First-principles data

solid Mn(C12H28NP2S2)2 (C12H28NP2S2 has SMILES CC(C)P(=S)(N=P([S-])(C(C)C)C(C)C)C(C)C) (molecular crystal, space group P-1, 2 formula units per primitive cell) was studied in PBE0-D4//rev-vdW-DF2 (remark: the same calculation in rev-vdW-DF2 missed its lab check on differences between like compounds), where its electronic energy change on sublimation (no vibrational terms) equals 179.7 kJ/mol, its latent heat of sublimation at 298 K, estimated by subtracting 2RT from the static energy equals 174.7 kJ/mol and its D4 contribution to ΔE_sub (static) equals 201.8 kJ/mol.
Within ωB97M-V/C-PCM//B3LYP-D4, the wet-etch reaction in which aqueous OH⁻ breaks the Si-Si bond of silicon modeled as a Si(SiH₃)F₂-SiH₃ cluster (1 further explicit water, etchant at 1 mol/L, associative path) (remark: this method missed its lab check; with so few waters the separated reactants lie too high, so the etchant seems too reactive) is found to have a Gibbs free energy of the reactant complex relative to the separated reactants at 25 °C of 32.6 kJ/mol, a free energy ΔG of the reaction intermediate referenced to infinitely separated reactants (adduct, 25 °C) of -101.9 kJ/mol, a relative Gibbs free energy of transition state 2 at 25 °C (Si–Si bond cleavage and H transfer, separated reactants taken as zero) of -69.3 kJ/mol and a Gibbs free energy change from the separated reactants to the product complex at 25 °C of -214.4 kJ/mol.
Cleavage on the (001) plane of Mo₂C (Pbcn) (ζ-Fe2N-type structure, axes a < c < b, a cut that shares one atomic plane's atoms between the two sides, with C outermost on both sides) was studied in r²SCAN (remark: this cut was chosen for its relaxed work, and a flat one may break fewer bonds), where its energy per unit area to pull the two half-crystals rigidly apart by 0.15 Å equals 0.203 J/m², its energy per unit area to pull the two half-crystals rigidly apart by 0.3 Å equals 0.705 J/m², its energy per unit area to pull the two half-crystals rigidly apart by 0.45 Å equals 1.376 J/m², its energy per unit area to pull the two half-crystals rigidly apart by 0.6 Å equals 2.122 J/m², its energy per unit area to pull the two half-crystals rigidly apart by 0.8 Å equals 3.124 J/m² and its energy per unit area to pull the two half-crystals rigidly apart by 1.05 Å equals 4.257 J/m².
Within optB88-vdW//rev-vdW-DF2, the elementary step cyclo[C(CH₂CH)CHCHCHCH]* → cyclo[C(CH₂C)CHCHCHCH]* + H* on the Ir(100) surface (remark: not checked against measurements) is found to have a surface reaction energy ΔE, each adsorbate in its own cell of -0.10 eV.
A Zn atom (bonded to 4 O; to 5 O without the defect; 2.39 Å from the defect) at an O vacancy (charge 0; the missing O was bonded to 2 Ga and 1 Zn; nearest metals Ga at 1.0 Å, Ga at 2.0 Å, Zn at 2.4 Å, Zn at 3.1 Å and Zn at 3.6 Å) in In-Ga-Zn oxide (amorphous, 1:3:6 metal atomic ratio) was studied in r²SCAN (remark: such values missed their lab check; a learned potential made the glass), where its C_Q(⁶⁷Zn) equals -17.0 MHz and its quadrupolar asymmetry equals 0.55.
an O vacancy near the interface of amorphous Al2O3 on amorphous InGaZnO4 (0.4 Å into the amorphous Al2O3 from interface 2) was studied in HSE (remark: one site in one model; one charge is only metastable; the defect moves or rebonds away from this site; an unsure charge correction; a lower structure may be missing; this method missed its lab check), where its Fermi level above the amorphous InGaZnO₄ VBM at which charge states +2 and +1 have equal formation energy equals 5.28 eV.
Within r2SCAN on r2SCAN+rVV10 geometries, Se-site-doped 2H-WSe₂ (P63/mmc) with an atomic ratio Te/(Se + Te) of 1% (3.2×10²⁰ cm⁻³) (bulk layered crystal, periodic array of neutral dopants, at the undoped r2SCAN+rVV10 lattice, no spin-orbit coupling) (remark: not checked against measurements) is found to have a free-carrier-to-dopant ratio n_free/N_dop (carriers in host bands) of 0.00.
Within rev-vdW-DF2//r2SCAN+rVV10, the reaction O-H* + O-Sn(OMe)3* → (O)2Sn(OMe)2* + MeOH (later ligand exchange; following O-H* + Sn(OMe)4 → O-Sn(OMe)3* + MeOH; the grafted Sn is bonded to one O and one OH of the surface) on hydroxylated rutile SnO₂(110) (4.7 terminal OH nm⁻², 4.7 bridging OH nm⁻²) (1.29 nm² cell) (remark: not checked against measurements; sensitive to the slab's thickness; the starting surface has a lower form) is found to have an energy change of reaction, final state = separated products of 0.89 eV, a reaction energy to separated products at the most favourable site found of 0.84 eV, a reaction energy with products still adsorbed of 0.13 eV and a desorption energy of the gaseous product of 0.76 eV.
Within RPBE//rev-vdW-DF2, the surface reaction Ti(CH₃C(CH₃)O)(ads) → Ti(ads) + CH₃C(CH₃)O(ads) on Ti₅Si₃(0001), Si/Ti-terminated is found to have a transition-state energy relative to the adsorbed reactant of 0.63 eV.
The (B_Si–Hᵢ) defect complex in hafnon (HfSiO₄) (charge +1, spin 1/2, about C1 symmetry, nucleus: Hf with 8 O at 2.05 to 2.33 Å, 2.33 Å from the atom with the most spin) was studied in HSE (remark: the isotropic part lacks core polarization), where its hafnium-177 hyperfine interaction tensor eigenvalue closest to zero equals -9.12 MHz, its ¹⁷⁷Hf principal hyperfine coupling constant (middle by magnitude) equals -9.35 MHz and its hafnium-177 hyperfine interaction tensor eigenvalue farthest from zero equals -11.2 MHz.
Within rev-vdW-DF2, SiH₃SiH₂SiH₂ on Co/Si-terminated CoSi(100) with preadsorbed Cp (1.9 nm⁻²) (1.56 nm² cell) (remark: an adsorbate has partly split) is found to have a shortest interfacial Si–Co bond, adsorbate Si to surface Co of 2.25 Å, a shortest silicon-silicon bond from adsorbate to surface of 2.44 Å, a shortest interfacial H–Co bond, adsorbate H to surface Co of 1.51 Å, a maximum Si–H bond distance in the adsorbate of 1.89 Å and a longest Si–Si bond in the adsorbed species of 2.69 Å.
the gas-phase dissociative ionization e⁻ + SbH2(OtBu) → SbH(OtBu) + H⁺ + 2 e⁻ was studied in ωB97M-V//ωB97X-D3(BJ) (remark: not checked against measurements), where its reaction threshold energy from thermochemistry at 0 K equals 16.14 eV.
An O atom (bonded to 3 Ga; 2.43 Å from the defect) at an O vacancy holding one H (charge -1; as H on metal; the missing O was bonded to 1 In and 2 Ga; nearest metals Ga at 1.7 Å, In at 1.8 Å, Ga at 2.2 Å, Ga at 3.2 Å and Ga at 3.3 Å) in a-In-Ga-O (cation ratio In:Ga = 1:5) was studied in LAK on r2SCAN geometries (remark: such values missed their lab check; a learned potential made the glass; metals trap two of the electrons, and in HSE06 such forms are almost never as stable as charge +1), where its ¹⁷O C_Q equals 3.99 MHz.
SiH₃SiH₂ adsorbed on Si-terminated NiSi₂(111) precovered with 15.6 Ni per nm² (1.15 nm² cell) was studied in r2SCAN+rVV10//rev-vdW-DF2 (remark: the same calculation in rev-vdW-DF2 missed its lab check on clean surfaces), where its formation energy (reference species: SiH₄(g), H₂(g)) equals -2.88 eV and its E_ads − E_ads(clean surface), positive if weaker equals -2.08 eV.
Within HSE06 on r2SCAN geometries, a Zn atom (bonded to 4 O; 3.65 Å from the defect) at interstitial H (charge -1; as H on metal; nearest metals Zn at 1.7 Å, Zn at 1.7 Å, Zn at 2.5 Å, Zn at 2.7 Å and In at 3.0 Å) in amorphous In-Ga-Zn oxide (In:Ga:Zn = 2:1:3) (remark: such values missed their lab check; a learned potential made the glass; usually not the lowest form at this charge; includes a lasting rearrangement of the glass) is found to have a C_Q(⁶⁷Zn) of 37.0 MHz.
An O atom (bonded to 1 Ga and 2 Zn; 3.73 Å from the defect) at an O vacancy (charge 0; the missing O was bonded to 2 Ga and 1 Zn; nearest metals Ga at 1.6 Å, Zn at 1.8 Å, Ga at 2.3 Å, Ga at 2.5 Å and Zn at 3.4 Å) in a-Ga-Zn-O (cation ratio Ga:Zn = 2:1) was studied in HSE06 on r2SCAN geometries (remark: such values missed their lab check; a learned potential made the glass), where its ¹⁷O C_Q equals 4.19 MHz.
Within r²SCAN, Hᵢ in cuprite (Cu₂O) (charge 0, D2d symmetry, atom: the defect's H, with 4 Cu as neighbours) is found to have an ω_E (stiffest axis, all other atoms clamped) of 1104 cm⁻¹, an Einstein wavenumber along the intermediate principal axis (all other atoms fixed) of 650 cm⁻¹ and an Einstein-oscillator wavenumber ν̃_E for one atom vibrating along its axis of smallest force constant in an otherwise rigid lattice of 642 cm⁻¹.
Within rev-vdW-DF2, the band of the antisymmetric deformation of CH3 bonded to Si (6 modes per cell) at the reacting site before the step O-SiMe3* + AlMe2(OiPr) → O-AlMe(OiPr)* + SiMe4 (earlier: SiMe3(NMe2) binds at O-H and loses NMe2 as HNMe2) on hydroxylated (101) face of α-cristobalite SiO₂ with 4.9 OH nm⁻² present as single silanols (1.6 nm² cell) (remark: not checked against measurements) is found to have a surface-normal component of the infrared intensity per cell of 9.0 km/mol.
An O atom (in O3Ru; bonded to Ru, and to Si of the surface) of reacted RuO4 (split into O2Ru (on Ge and Si), O (on Si) and O (on Ge and Si)) on dimer-reconstructed Si₀.₅Ge₀.₅(100) bearing OH on Si and H on Ge in all dimers, in an alternating left-right pattern along the row (coverage 0.82 per nm²) was studied in r2SCAN ΔSCF on r2SCAN+rVV10 geometries (remark: its lab check passed, but had no case like this; one random arrangement of the alloy; other products may be lower; less sure, as electrons probably drifted into a level that the hole pulls down), where its O 1s BE (vs. E_vac of the adsorbate-free surface, one-point calibration to experiment) equals 534.90 eV.
Within rev-vdW-DF2 on r2SCAN+rVV10 geometries, the reaction Ga-O + HF → Ga-F + H-O of one molecule with one Ga-O bond in amorphous phase of Ga₂O₃ (at one 1.84 Å bond picked for a low transition state, with the attacked Ga bonded to 4 O, and the leaving O to 3 Ga at angles of 94° and 118° to the bond) (remark: barely checked against measurements; a learned potential made the glass; probably about 0.2 eV too low, to judge by coupled cluster on molecules; the search is unsure in glasses with a metal; the attacked bond doesn't fully break) is found to have a ΔE‡ (relative to the separated gas molecule and glass) of -0.12 eV and a transition-state energy above the molecule's lowest state beside the bond of 0.18 eV.
Within r2SCAN on r2SCAN+rVV10 geometries, intact adsorbed HCOOH on clean bixbyite In₂O₃(111) surface (coverage 0.56 per nm²) (remark: at best metastable, as a reacted form is lower; a bond of the surface opens) is found to have an E_vac(with adsorbate) − E_vac(without adsorbate) of 0.14 eV.
Within r2SCAN with semicore states, an O atom (bonded to 2 Ga and 1 Zn at 1.81 to 1.94 Å) (the higher in coupling of 2 such) in a-Ga-Zn-O (cation ratio Ga:Zn = 5:1) (defect-free, quenched sample 5) (remark: such values missed their lab check; a learned potential made the glass) is found to have a ¹⁷O C_Q of 5.70 MHz.
vanadium on Ti's site in free-standing monolayer TiS3 was studied in dielectric-dependent range-separated hybrid r2SCAN, where its ground-state charge for electron chemical potential at midgap equals 0.00 e and its sole thermodynamically stable charge equals 0.00 e.
the reactant complex of the gas-phase abstraction SiH(N(CH3)2)3 + Cl → Si(N(CH3)2)3 + HCl (doublet) was studied in ωB97M-V//ωB97X-D3(BJ) (remark: not checked against measurements), where its enthalpy change from the free reactants at 298 K equals -85.7 kJ/mol.
polar orthorhombic (Pca21) HfO₂ with Al on 6.25% of the cation sites and Ta on 6.25% of the cation sites ((001) film at 0% biaxial strain, one quasi-random Hf28Al2Ta2O64 cell, uniform polarization reversal with oxygen crossing the cation planes, through Pbcm) was studied in r²SCAN (remark: the same calculation in r2SCAN+rVV10 missed its lab check; real films switch at far lower fields), where its intrinsic coercive field from the maximum slope of the switching path, forward equals 17.8 MV/cm and its intrinsic switching field from the maximum slope of the energy path, backward equals 17.6 MV/cm.
Within ωB97M-V/SMD//B3LYP-D4, the second transition state in the aqueous cleavage of the Ge-O bond of Ge(OH)3-OSiH3 (a cluster model of SiGe's oxide) by HF2⁻ (1 further explicit water, etchant at 1 mol/L, associative path; at this point: Ge-O breaks and H transfer) is found to have a Ge-O WBO (bond to leaving group) of 0.36, an intrinsic atomic orbital (IAO) charge on the Ge center of 1.76 e and a leaving-oxygen IAO charge of -0.92 e.
Sn_La in hexagonal La₂O₃ (P3̄m1) (net spin 0 μB at charge -1 and 1 μB at charge -2, in a metastable form at charge -1) was studied in r²SCAN (remark: one charge is never the lowest (negative U); one charge would lose its carrier to a band; the host also self-traps holes; such values missed their lab check), where its emission FWHM at 0 K for hole capture in charge state -2 equals 0.39 eV.
Within r2SCAN+rVV10, a 3-atom Pt cluster on monolayer MoSe2 (lowest heaped or upright form) is found to have a shortest Pt-Pt internuclear distance in the cluster of 2.45 Å, a shortest adsorbate–Se(surface) distance of 2.45 Å, a Bader charge transfer from the cluster to the support (positive when the cluster loses electrons) of -0.23 e, a net spin magnetisation of the cluster by Hirshfeld partitioning of 0.0 Bohr magnetons and a cluster–support adhesion energy, E_adh (gas-phase cluster fixed in the adsorbed geometry as reference, positive for binding) of 3.20 eV.
Within r2SCAN ΔSCF on r2SCAN+rVV10 geometries, an Al atom (bonded to O and 2 C, and to O of the surface) of intact adsorbed AlMe2(OiPr) on clean (1̄11)-oriented monoclinic HfO₂ surface (coverage 0.76 per nm²) (remark: its lab check passed, but had no case like this; its calibration, in a metal, may not carry over) is found to have an Al 2p3/2 BE (vs. E_vac of the adsorbate-free surface, one-point calibration to experiment) of 78.27 eV.
Within harmonic transition-state theory on RPBE//rev-vdW-DF2, H₂ dissociation (H₂* → 2 H*) on Mo(110) with 3.6 preadsorbed PF₃ per nm² (1.12 nm² cell) is found to have a log10 of the reverse rate constant in s⁻¹ at 300 °C, per site at unit coverages of 4.8.
Within transition-state theory on r2SCAN+rVV10, the reaction Si-C + HBr → Si-Br + H-C of one molecule with one Si-C bond in amorphous Si-O-C network in which 9% of the atoms are C and none are H (model stoichiometry Si₄₂C₁₀O₆₄) (at one 1.97 Å bond picked for a low transition state, with the attacked Si bonded to 2 O and 2 C, and the leaving C to 4 Si at angles of 84°, 104° and 129° to the bond) (remark: not checked against measurements; the glass is a bond-switching model; no tunnelling or back reaction) is found to have a log10 prefactor (s⁻¹, incl. ZPE term, 25 °C) of 12.8, a common logarithm of the rate constant in s⁻¹ at T = 400 °C, given a molecule neighboring the bond of 2.2, a log10 of the number of reactions per bond per second at 400 °C when equilibrated with the gas at 1 bar of -3.1, a log10 prefactor (s⁻¹, incl. ZPE term, 400 °C) of 12.4, a common logarithm of the rate constant in s⁻¹ at T = 900 °C, given a molecule neighboring the bond of 6.4 and a log10 of the number of reactions per bond per second at 900 °C when equilibrated with the gas at 1 bar of 0.6.
Within optB88-vdW on rev-vdW-DF2 geometries, an ordered monolayer of the carboxylic acid C8H8O2 (R-COOH → RCOO* + H*, R = benzyl, H* on a surface anion) on adsorbate-free α-Al₂O₃(0001) (3.41 molecules per nm², 2 per cell) (remark: not checked against measurements) is found to have a ΔE_rxn per molecule (vs uncoated surface + gas, negative if favourable) of -3.00 eV.